Computed values

Within SOGGA, WTaPd4 (P4/mmm) is found to have a V/N of 15 A^3/atom.
TaSi (#63) was studied in DFT (r2SCAN), where its V/N equals 15 A^3/atom.